formula & symmetry & theory & result \\
\hline
double perovskite Ba$_2$IrO$_6$Y & - & r²SCAN & ε$_2$^inter(3 eV) 2.1; ε$_2$^inter(5 eV) 0.30 \\
CaHfRh$_2$ & P4/mmm & r²SCAN & ε$_2$^inter(0.5 eV) 88; ε$_2$^inter(0.75 eV) 56; ε$_2$^inter(1 eV) 31; ε$_2$^inter(1.25 eV) 17; ε$_2$^inter(1.5 eV) 15; ε$_2$^inter(2 eV) 11 \\
PdZn$_6$Zr$_2$ & P-3m1 & r²SCAN & ε$_2$^inter(3 eV) 11; ε$_2$^inter(5 eV) 10 \\
Al$_2$HfO$_9$Sr$_3$ & P-3m1 & r²SCAN & ε$_2$^inter(0.5 eV) 21; ε$_2$^inter(0.75 eV) 4.9; ε$_2$^inter(1 eV) 1.2; ε$_2$^inter(1.25 eV) 0.52; ε$_2$^inter(1.5 eV) 0.52; ε$_2$^inter(2 eV) 0.54 \\
AuGa$_2$Zn$_6$ & Immm & r²SCAN & ε$_2$^inter(0.5 eV) 116; ε$_2$^inter(0.75 eV) 57; ε$_2$^inter(1 eV) 43; ε$_2$^inter(1.25 eV) 28; ε$_2$^inter(1.5 eV) 20; ε$_2$^inter(2 eV) 14 \\
CaSr$_4$Te$_8$Y$_3$ & R-3m & r2SCAN+rVV10 & ε$_2$^inter(3 eV) 2.4; ε$_2$^inter(5 eV) 8.5 \\
HfPt & Pnma & r²SCAN & ε$_2$^inter(0.5 eV) 51; ε$_2$^inter(0.75 eV) 36; ε$_2$^inter(1 eV) 23; ε$_2$^inter(1.25 eV) 19; ε$_2$^inter(1.5 eV) 18; ε$_2$^inter(2 eV) 17 \\
AuMg$_4$Sn$_2$ & Cmmm & r²SCAN & ε$_2$^inter(3 eV) 14; ε$_2$^inter(5 eV) 3.1 \\
Al$_5$AuRh$_4$ & P4/mmm & r²SCAN & ε$_2$^inter(0.5 eV) 40; ε$_2$^inter(0.75 eV) 32; ε$_2$^inter(1 eV) 31; ε$_2$^inter(1.25 eV) 28; ε$_2$^inter(1.5 eV) 23; ε$_2$^inter(2 eV) 13 \\
Ga$_6$IrSc$_2$ & Cmmm & r²SCAN & ε$_2$^inter(3 eV) 16; ε$_2$^inter(5 eV) 12 \\
Hf$_2$Ir$_9$Sc & P4/mmm & r²SCAN & ε$_2$^inter(3 eV) 23; ε$_2$^inter(5 eV) 15 \\
Ga$_3$GePdRhSc$_3$ & P-6 & r²SCAN & ε$_2$^inter(3 eV) 16; ε$_2$^inter(5 eV) 8.1 \\
CoGa$_2$ & Fddd & r²SCAN & ε$_2$^inter(3 eV) 16; ε$_2$^inter(5 eV) 13 \\
Ge$_3$SbSc$_8$Te$_4$ & R-3m & r²SCAN & ε$_2$^inter(0.5 eV) 0.55; ε$_2$^inter(0.75 eV) 2.2; ε$_2$^inter(1 eV) 9.0; ε$_2$^inter(1.25 eV) 14; ε$_2$^inter(1.5 eV) 17; ε$_2$^inter(2 eV) 14 \\
AgBa$_2$Pt$_4$Zn$_3$ & P-4m2 & r²SCAN & ε$_2$^inter(3 eV) 12; ε$_2$^inter(5 eV) 4.9 \\
Ba$_5$InMg$_4$ & P4/mmm & r²SCAN & ε$_2$^inter(0.5 eV) 57; ε$_2$^inter(0.75 eV) 39; ε$_2$^inter(1 eV) 19; ε$_2$^inter(1.25 eV) 12; ε$_2$^inter(1.5 eV) 11; ε$_2$^inter(2 eV) 13 \\